{"compound": "hydroxylated α-Al2O3(0001) termination with 15.3 μ-OH/nm²", "system": "I atom (in HfI3; bonded to Hf; accepting 2 H bonds from O; one of 3 alike) of the adsorbed product of the step O-H* + HfI4 → O-HfI3* + HI, surface coverage 0.73 nm⁻²", "method": "PBEsol ΔSCF on r2SCAN+rVV10 geometries", "remark": "not checked against measurements; the product may have lower forms", "I 3d5/2 binding energy shift relative to I bonded to Hf in gas-phase HfI4 [eV]": -2.99}
{"compound": "gaseous Br2", "system": "name: bromine", "method": "CCSD(T)//ωB97X-D3(BJ)", "vertical ionization energy [eV]": 10.44, "adiabatic IP [eV]": 10.42}
{"compound": "subsurface interstitial O under the Rh(110) surface", "system": "1.6 O atoms/nm², most stable site 2.15 to 4.3 Å deep", "method": "RPBE on rescaled rev-vdW-DF2 geometries", "remark": "the same calculation in rev-vdW-DF2 missed its lab check on pure metals", "O incorporation energy referenced to gaseous H2O minus H2 (negative means exothermic) [eV]": 3.84, "energy difference ΔE with respect to O at the surface adsorption site [eV]": 3.41}
{"compound": "gaseous IrHF5", "method": "PBE0-D3(BJ)", "Ir-H bond length (central atom to ligand) [angstrom]": 1.592, "minimum Ir-F distance from the central atom to a ligand [angstrom]": 1.832, "maximum Ir-F distance between the central atom and its ligands [angstrom]": 1.915, "intrinsic atomic orbital (IAO) charge of the central Ir atom [e]": 2.23, "q_Bader(Ir), central atom [e]": 2.50}
{"compound": "amorphous Si3N4 with 4.3 NH2 and 4.3 NH per 100 Å² of surface", "system": "reaction RuO4 → RuO4* (in which the surface's Si-N bond parts) at a full inhibitor layer of HCOOH (bound by HCOOH + NH2* → CHO2* + NH3; 4.3 per nm²), less one molecule per cell,, A = 1.16 nm², P = 10 Pa", "method": "transition-state theory on r2SCAN+rVV10", "remark": "not checked against measurements; a higher saddle may lie on the way; from a constrained structure, not a true saddle; its edge-sharing tetrahedra may be unusually reactive; one patch of a glass that a learned potential made; other bonds change too; the product can fall back, so it assumes a further step that takes 1 s; the slab has a lower form; with estimated vibrations", "log10 of the net rate per site in s⁻¹ at 150 °C, ignoring competing reactions": -22.1, "log10 of the net rate per site in s⁻¹ at 250 °C, ignoring competing reactions": -17.8, "log10 of the net rate per site in s⁻¹ at 350 °C, ignoring competing reactions": -15.8}
{"compound": "HfRuSb", "space_group": "No. 216", "system": "r2SCAN lattice parameters and atomic positions", "method": "LAK", "average Fermi velocity [×10⁵ m/s]": 3.72}
{"compound": "SnF4 surface with (001) orientation", "system": "reaction Sn(hfac)* + F* + Hhfac(g) → Sn(hfac)2* + HF(g) at a top Sn atom (originally bonded to 6 F), cell area 1.65 nm²", "method": "ωB97M-V//r2SCAN+rVV10", "remark": "not checked against measurements", "energy of reaction for ligand uptake [eV]": 0.32}
{"compound": "reaction C2H4* → CH2CH* + H* on Si-terminated ZrSi2(021) (axes c < a < b)", "method": "RPBE//rev-vdW-DF2", "remark": "not checked against measurements", "ΔE_r (each adsorbed species calculated separately) [eV]": -0.27}